Crystal  System  Functional  Remark  Result
gallium(III) nitride (GaN)  pair made of F at the N position and a missing Ga atom (F_{N}–v_{Ga}), energetically preferred configuration in each charge state  DD-r²SCAN  the spin is unsure; not checked against measurements  (0/+1) charge transition level above the VBM 1.40 eV; pressure coefficient of the (+1/0) charge transition level with respect to the valence band edge -6 meV/GPa; ∂(E_CBM − ε(+1/0))/∂P 44 meV/GPa
am-InGaZnO4 with a surface OH concentration of 6.9 per nm²  surface O atom (bonded to Ga, Zn and In, and to Hf of the adsorbate; 1.9 Å below the adsorbate-free surface's top heavy atom) beside the adsorbed product of the step O-HfCl3* + H2O → O-HfCl2(OH)* + HCl (earlier: HfCl4 binds at O-H and loses Cl as HCl), adsorbate coverage of 0.86 per nm²  HSE06 ΔSCF on r²SCAN+rVV10 geometries  its lab check passed, but had no case like this; one small patch, and a learned potential made the glass; the surface is metastable, as it has a lower form; the product may have lower forms  EB(O 1s) (adsorbate-free surface E_vac = 0, calibrated to one experimental line) 534.85 eV; ΔEB(O 1s) relative to the substrate line 0.32 eV